Calculated properties

Task: estimate the PBEsol result for a neutral Ru antisite on the Mg site (RuMg) in MgRu2Ge2 [P4/mbm, #127] (pure-element reservoirs, 30-atom supercell).
Answer: defect formation energy 0.65 eV

Task: estimate the LDA result for neutral Cu in an interstitial position (Cu_{i}) in CdSn3Se4 [R-3m, #166] (pure-element reservoirs, 32-atom supercell) (remark: doubtful: it includes the strain energy of another functional's geometry).
Answer: defect formation energy 0.99 eV

Task: estimate the r2SCAN result for a neutral In vacancy (VIn) in Mg6RhIn2 [P31m, #157] (pure-element reservoirs, 54-atom supercell).
Answer: defect formation energy 1.13 eV

Task: estimate the PBEsol result for a neutral As vacancy (VAs) in SrAsH [P21/m, #11] (pure-element reservoirs, 48-atom supercell) (remark: doubtful).
Answer: defect formation energy 1.64 eV

Q: What does vdW-DF2 give for a neutral Sc antisite on the Mo site (ScMo) in ScMo2Fe9 [R-3m, #166] (pure-element reservoirs, 36-atom supercell) (remark: doubtful: it includes the strain energy of another functional's geometry)?
A: The defect formation energy is -0.43 eV.

Q: What does BEEF-vdW give for a neutral K vacancy (VK) (9-fold site) in Cs3RbK2Bi2 [P3m1, #156] (pure-element reservoirs, 32-atom supercell) (remark: doubtful: it includes the strain energy of another functional's geometry)?
A: The defect formation energy is 0.89 eV.

Q: What does PET-MAD-S 1.6 (machine-learned potential) give for a neutral S vacancy (VS) (site 2 of 4) in Cd7HgS4Se4 [P1, #1] (pure-element reservoirs, 32-atom supercell)?
A: The defect formation energy is 2.17 eV.

Task: estimate the LDA result for a neutral Zn vacancy (VZn) in YRhZn4 [F-43m, #216] (pure-element reservoirs, 24-atom supercell) (remark: doubtful: it includes the strain energy of another functional's geometry).
Answer: defect formation energy 1.79 eV

Q: What does LDA give for a neutral Mn interstitial in Mn2SnS6 [C2/m] (27-atom cell, from the pure elements) (remark: doubtful: it includes the strain energy of another functional's geometry)?
A: The defect formation energy is -0.79 eV.

Q: What does PET-OMat-S (machine-learned potential) give for a neutral Ge antisite on the Ti site (GeTi) in TiGe3O8 [P2/m, #10] (pure-element reservoirs, 48-atom supercell)?
A: The defect formation energy is 4.42 eV.

Task: estimate the PBEsol result for a neutral Y antisite on the Ca site (YCa) (next to 10 Ca and 2 Y) in Ca8Y [I4/mmm, #139] (Ca-rich environment, 27 atoms per supercell).
Answer: defect formation energy -0.13 eV

Task: estimate the HSE06 result for a neutral U vacancy in UPdGa [P31m] (27-atom cell, from the pure elements) (remark: doubtful: it includes the strain energy of another functional's geometry).
Answer: defect formation energy 3.10 eV

Q: What does r²SCAN+D3(BJ)-ATM give for a neutral In-on-As antisite (site 1 of 3) in In8P4As3Sb [P3m1] (48-atom cell, from the pure elements) (remark: doubtful)?
A: The defect formation energy is 2.33 eV.

Q: What does r2SCAN give for neutral N in an interstitial position (N_{i}) in Ta2V3Co [R-3m, #166] (pure-element reservoirs, 24-atom supercell)?
A: The defect formation energy is -0.82 eV.

Q: What does r2SCAN give for neutral H in an interstitial position (H_{i}) in HfTi3VN5 [Cm, #8] (pure-element reservoirs, 30-atom supercell)?
A: The defect formation energy is 2.10 eV.

Task: estimate the SevenNet-l3i5 (machine-learned potential) result for a neutral Ni antisite on the Si site (NiSi) in Y2NiAl4Si2 [I4/mmm, #139] (pure-element reservoirs, 36-atom supercell).
Answer: defect formation energy 0.03 eV

Task: estimate the MACE-MPA-0 (machine-learned potential) result for neutral O in an interstitial position (O_{i}) in Nb5Au2 [I4/mmm, #139] (Nb-rich environment, 35 atoms per supercell).
Answer: defect formation energy -2.36 eV

Q: What does BLYP+D3 give for a neutral Te vacancy (VTe) (site 5 of 7) in CdZn6Te7 [R3m, #160] (pure-element reservoirs, 42-atom supercell) (remark: doubtful: it includes the strain energy of another functional's geometry)?
A: The defect formation energy is 3.03 eV.

Q: What does PET-OMat-S (machine-learned potential) give for a neutral Sb vacancy (VSb) (next to 1 Au, 1 Co and 2 Sb) in Co3AuSb12 [R-3, #148] (pure-element reservoirs, 32-atom supercell)?
A: The defect formation energy is 1.60 eV.

Q: What does LDA give for neutral Li in an interstitial position (Li_{i}) in Sn4Ge3 [P1, #1] (Ge-rich environment, 28 atoms per supercell) (remark: doubtful: it includes the strain energy of another functional's geometry)?
A: The defect formation energy is -0.55 eV.

Task: estimate the PBEsol result for a neutral Ir vacancy (VIr) (site 1 of 2) in BaIr [P63/mmc, #194] (Ir-rich environment, 32 atoms per supercell).
Answer: defect formation energy 1.41 eV

Task: estimate the BEEF-vdW result for a neutral Ga vacancy (VGa) in Mg7In2Ga [P3m1, #156] (pure-element reservoirs, 70-atom supercell) (remark: doubtful: it includes the strain energy of another functional's geometry).
Answer: defect formation energy 0.85 eV

Q: What does HSE06 give for a neutral Si vacancy in Mg2Si [P4/nmm] (24-atom cell, Mg-rich) (remark: doubtful: it includes the strain energy of another functional's geometry)?
A: The defect formation energy is 0.76 eV.

Task: estimate the r²SCAN+rVV10 result for a neutral S vacancy (next to 4 Ni) in Ni6AgS8 [R-3] (30-atom cell, from the pure elements) (remark: doubtful: it includes the strain energy of another functional's geometry).
Answer: defect formation energy 1.13 eV